Calculated properties

With PBEsol on HSE06 geometries, we obtain for an iridium-on-silicon substitution in alpha-quartz SiO2 (charge 0, spin 3/2, about C1 symmetry, nucleus: O with 1 Si at 1.62 Å and 1 Ir at 1.86 Å, 1.86 Å from the atom with the most spin, mean of 2 alike) an isotropic ¹⁷O hyperfine coupling a of -4.63 MHz, an axial ¹⁷O hyperfine coupling b (A∥ = a + 2b) of -7.44 MHz, a quadrupole coupling eQVzz/h of ¹⁷O of -4.38 MHz and a net spin on the atom (in its Voronoi cell) of 0.261 electrons.